First-principles data

reaction Mo(EtCp)* → Mo(cyclo[C(CH2CH2)CHCHCHCH])* + H* on Mo(110) by r2SCAN+rVV10//rev-vdW-DF2 (remark: this method puts whole depositions too far uphill) -> ΔE of reaction with adsorbates at infinite separation -0.55 eV
reaction PH3(a) → PH2(a) + H(a) on δ-Ni2Si(100), Ni termination, b < a < c axis convention by RPBE//rev-vdW-DF2 (remark: not checked against measurements) -> ΔE of reaction with adsorbates at infinite separation -0.27 eV
otherwise H-saturated 4H-SiC(11-20), reaction C2H2(g) → C2H2* (addition to dangling bonds; one C atom bonds to each site) at two top atoms that surface each other across a trough (bare Si and bare C), 1.07 nm² surface cell by RPBE//r2SCAN+rVV10 (remark: not checked against measurements) -> reaction energy ΔE, separated reactants → product -3.88 eV
the reaction AlH(N(CH3)2)* → AlH* + N(CH3)2* on Al/Ni-terminated NiAl(110) by r2SCAN+rVV10//rev-vdW-DF2 (remark: this method puts whole depositions too far uphill) -> ΔE of reaction with adsorbates at infinite separation 0.83 eV
dissociation of adsorbed RuOF into adsorbed RuO and F on Ru(0001) by optB88-vdW//rev-vdW-DF2 (remark: this method puts whole depositions too far uphill) -> ΔE of reaction with adsorbates at infinite separation 0.41 eV
cleavage of a bond to H in BH2OCH(CH2N(CH3)2)(CH3)* forming BHOCH(CH2N(CH3)2)(CH3)* and H* on copper (111) by RPBE//rev-vdW-DF2 (remark: not checked against measurements) -> ΔE of reaction with adsorbates at infinite separation -0.08 eV
surface reaction SiCl2F2_ads → SiCl2F_ads + F_ads on C54-type TiSi2(131) terminated by both Si and Ti atoms (axis convention a < b < c) by RPBE//rev-vdW-DF2 (remark: not checked against measurements) -> ΔE of reaction with adsorbates at infinite separation -1.64 eV
the reaction O3* → O2* + O* on Ir(211) by r2SCAN+rVV10//rev-vdW-DF2 (remark: not checked against measurements; a stray imaginary mode, so a lower structure may lie near) -> ΔE of reaction with adsorbates at infinite separation -3.12 eV
a-HfO2 (6.7 OH/nm²), reaction HfCl4 → HfCl3* + Cl* at a full inhibitor layer of 3-hexyne (bound by hexyne + H* → C6H11*; 2.5 per nm²), 1.19 nm² supercell by optB88-vdW//r2SCAN+rVV10 (remark: not checked against measurements; includes a rearrangement of the surface; one patch of a glass that a learned potential made) -> ΔE, separated reactants → adsorbed products -1.17 eV
a-SiO2 (4.1 OH/nm²), reaction [C4H7O2]* + Ru(EtCp)2 → EtCp* + [C4H7O2]Ru(EtCp) (Ru(EtCp)2 = bis(ethylcyclopentadienyl)ruthenium) at a full inhibitor layer of butanoic acid (bound by nPrCOOH + OH* → C4H7O2* + H2O; 3.4 per nm²), 1.45 nm² supercell by rev-vdW-DF2//r2SCAN+rVV10 (remark: not checked against measurements; one patch of a glass that a learned potential made; the separated products may be too high; the slab has a lower form) -> E(separated products) − E(separated reactants) 3.06 eV
HfNBr2* → HfNBr* + Br* on Hf/N-terminated HfN(100) by optB88-vdW//rev-vdW-DF2 (remark: this method puts whole depositions too far uphill; the program warned about an electronic state) -> ΔE of reaction with adsorbates at infinite separation 0.34 eV
dissociation step Al(CH3CH(CH2)CH3)Cl_ads → Al(CH3CH(CH2)CH3)_ads + Cl_ads at the Al/Rh-terminated (110) face of RhAl by r2SCAN+rVV10//rev-vdW-DF2 (remark: this method puts whole depositions too far uphill) -> ΔE of reaction with adsorbates at infinite separation -0.15 eV
the reaction SiHI2* → SiHI* + I* on Si-terminated IrSi(011) (axes b < a < c) by rev-vdW-DF2 (remark: not checked against measurements) -> ΔE of reaction with adsorbates at infinite separation -0.45 eV
the reaction Ta(CH3)2Cl2* → Ta(CH3)Cl2* + CH3* on Al-terminated Al3Ta(110) by r2SCAN+rVV10//rev-vdW-DF2 (remark: this method puts whole depositions too far uphill) -> ΔE of reaction with adsorbates at infinite separation 0.24 eV
CCHCHCHC* → CCHCHCC* + H* on Al/Sc-terminated Al3Sc(111) by r2SCAN+rVV10//rev-vdW-DF2 (remark: not checked against measurements) -> ΔE of reaction with adsorbates at infinite separation 0.37 eV
Ti(NH)F* → Ti(NH)* + F* on N/Ti-terminated TiN(100) by r2SCAN+rVV10//rev-vdW-DF2 (remark: this method puts whole depositions too far uphill) -> ΔE of reaction with adsorbates at infinite separation 1.51 eV